{"compound": "amorphous SiO2 with 4.1 OH per nm²", "system": "reaction O-H* + Ru(EtCp)2 → O-Ru(EtCp)* + EtCpH (Ru(EtCp)2 = bis(ethylcyclopentadienyl)ruthenium) at a full inhibitor layer of pivalic acid (bound by tBuCOOH + OH* → C5H9O2* + H2O; 2.8 per nm²), less one molecule per cell,, 1.45 nm² cell, gas at 10 Pa", "method": "transition-state theory on optB88-vdW//r²SCAN+rVV10", "remark": "not checked against measurements; an unconfirmed saddle; one patch of a glass that a learned potential made; the slab has a lower form; with estimated vibrations", "Arrhenius activation energy of the reaction from the adsorbed state (250 °C) [eV]": 1.97, "log10 of the rate constant of the reaction from the adsorbed state in s⁻¹ (250 °C)": -7.9, "log10 of the reverse rate constant in s⁻¹ (250 °C)": 6.6, "log10 of the reaction probability per collision (250 °C)": -17.8}
{"compound": "clean W(110) surface", "system": "reaction MoCl5 → MoCl4* + Cl* at a full inhibitor layer of C6H6 (bound by C6H6 → C6H5* + ½ H2; 2.7 per nm²), supercell area 1.48 nm², p_gas = 10 Pa", "method": "transition-state theory on r²SCAN+rVV10", "remark": "not checked against measurements; each molecule is taken to wait as the bound ion; from a constrained structure, not a true saddle; the adsorbed precursor is ionized, so this holds only at about one per cell; the inhibitors move aside, over an unknown barrier; the rate leaves out the wait in a deeper state, so may be far too fast; the top may be a constrained point on the way into the layer; with estimated vibrations", "Arrhenius activation energy of the reaction from the adsorbed state (400 °C) [eV]": 1.02, "log10 of the prefactor of the reaction from the adsorbed state in s⁻¹ (400 °C)": 12.7, "log10 of the rate constant of the reaction from the adsorbed state in s⁻¹ (400 °C)": 5.1, "log10 of the forward rate per site in s⁻¹, ignoring the reverse reaction (400 °C)": 4.0}
{"compound": "non-crystalline Si3N4 with 4.3 surface NH2 and 4.3 surface NH per square nanometer", "system": "reaction N-H* + MoO2Cl2 → N-MoO2Cl* + HCl at a full inhibitor layer of hexafluoroacetylacetone (enol) (bound by Hhfac + NH2* → C5HO2F6* + NH3; 1.7 per nm²), supercell area 1.16 nm², p_gas = 10 Pa", "method": "transition-state theory on rev-vdW-DF2//r²SCAN+rVV10", "remark": "not checked against measurements; its edge-sharing tetrahedra may be unusually reactive; one patch of a glass that a learned potential made; the slab has a lower form; with estimated vibrations", "Arrhenius activation energy of the reaction from the adsorbed state (400 °C) [eV]": 0.96, "log10 of the rate constant of the reaction from the adsorbed state in s⁻¹ (400 °C)": 4.2, "log10 of the reverse rate constant in s⁻¹ (400 °C)": 10.4, "log10 of the reaction probability per collision (400 °C)": -10.8}
{"compound": "bare Ru(0001)", "system": "reaction AlCl3 → AlCl2* + Cl* at a full inhibitor layer of (dimethylamino)trimethylsilane (bound by SiMe3(NMe2) → SiC5H14N* + ½ H2; 1.9 per nm²), 1.57 nm² cell, gas at 10 Pa", "method": "transition-state theory on rev-vdW-DF2//r²SCAN+rVV10", "remark": "not checked against measurements; from a constrained structure, not a true saddle; the inhibitors move aside, over an unknown barrier; the top may be a constrained point on the way into the layer; with estimated vibrations", "Arrhenius activation energy of the reaction from the adsorbed state (250 °C) [eV]": 1.69, "log10 of the rate constant of the reaction from the adsorbed state in s⁻¹ (250 °C)": -2.8, "log10 of the reverse rate constant in s⁻¹ (250 °C)": -8.2, "log10 of the reaction probability per collision (250 °C)": -7.9}
{"compound": "non-crystalline HfO2 with 6.7 surface OH groups per square nanometer", "system": "reaction O-H* + HfI4 → O-HfI3* + HI at a full inhibitor layer of butanethiol (bound by BuSH + OH* → C4H9S* + H2O; 3.3 per nm²), less one molecule per cell,, supercell area 1.19 nm², p_gas = 10 Pa", "method": "transition-state theory on r²SCAN+rVV10", "remark": "not checked against measurements; an unconfirmed saddle; one patch of a glass that a learned potential made; with estimated vibrations", "Arrhenius activation energy of the reaction from the adsorbed state (250 °C) [eV]": 0.76, "log10 of the prefactor of the reaction from the adsorbed state in s⁻¹ (250 °C)": 13.1, "log10 of the rate constant of the reaction from the adsorbed state in s⁻¹ (250 °C)": 5.8, "log10 of the reverse rate constant in s⁻¹ (250 °C)": 11.4, "log10 of the reaction probability per collision (250 °C)": 0.0}
{"compound": "bare TiN(100)", "system": "reaction [C5H9O2]* + MoO2Cl2 → Cl* + [C5H9O2]MoO2Cl* at a full inhibitor layer of pivalic acid (bound by tBuCOOH → C5H9O2* + ½ H2; 3.9 per nm²), 1.78 nm² cell, gas at 10 Pa", "method": "transition-state theory on rev-vdW-DF2//r²SCAN+rVV10", "remark": "not checked against measurements; from a constrained structure, not a true saddle; its electronic state is in doubt; the adsorbed precursor is ionized, so this holds only at about one per cell; the reference layer relaxed to a lower form; with estimated vibrations", "Arrhenius activation energy of the reaction from the adsorbed state (400 °C) [eV]": 3.65, "log10 of the rate constant of the reaction from the adsorbed state in s⁻¹ (400 °C)": -16.8}
{"compound": "non-crystalline Al2O3 with 7.2 surface OH groups per square nanometer", "system": "reaction O-H* + MoCl5 → O-MoCl4* + HCl at a full inhibitor layer of acetic acid (bound by AcOH + OH* → C2H3O2* + H2O; 5.4 per nm²), supercell area 1.11 nm², p_gas = 10 Pa", "method": "transition-state theory on rev-vdW-DF2//r²SCAN+rVV10", "remark": "not checked against measurements; a higher saddle may lie on the way; a surface atom is drawn up, over an unknown barrier; an unconfirmed saddle; one patch of a glass that a learned potential made; other bonds change too; the reference layer relaxed to a lower form; the slab has a lower form; with estimated vibrations", "Arrhenius activation energy of the reaction from the adsorbed state (400 °C) [eV]": 2.72, "log10 of the rate constant of the reaction from the adsorbed state in s⁻¹ (400 °C)": -7.2, "log10 of the reaction probability per collision (400 °C)": -20.3}
{"compound": "clean Cu(111) surface", "system": "reaction HfCp(NMe2)3 → C11H22HfN3* + H* (by C-H scission; HfCp(NMe2)3 = (cyclopentadienyl)tris(dimethylamido)hafnium) at a full inhibitor layer of iodoethane (bound by EtI → C2H5* + I*; 2.7 per nm²), less one molecule per cell,, supercell area 1.48 nm², p_gas = 10 Pa", "method": "transition-state theory on rev-vdW-DF2//r²SCAN+rVV10", "remark": "not checked against measurements; with estimated vibrations", "Arrhenius activation energy of the reaction from the adsorbed state (250 °C) [eV]": 0.55, "log10 of the rate constant of the reaction from the adsorbed state in s⁻¹ (250 °C)": 7.4, "log10 of the reaction probability per collision (250 °C)": -3.6}
{"compound": "clean Mo(110) surface", "system": "reaction GaMe3 → GaMe2* + Me* (GaMe3 = trimethylgallium) at a full inhibitor layer of butanethiol (bound by BuSH → C4H9S* + ½ H2; 5.9 per nm²), less one molecule per cell,, supercell area 1.54 nm², p_gas = 10 Pa", "method": "transition-state theory on optB88-vdW//r²SCAN+rVV10", "remark": "not checked against measurements; from a constrained structure, not a true saddle; the top may be a constrained point on the way into the layer; with estimated vibrations", "Arrhenius activation energy of the reaction from the adsorbed state (250 °C) [eV]": 0.80, "log10 of the rate constant of the reaction from the adsorbed state in s⁻¹ (250 °C)": 4.3, "log10 of the reverse rate constant in s⁻¹ (250 °C)": 4.4, "log10 of the forward rate per site in s⁻¹, ignoring the reverse reaction (250 °C)": -3.2}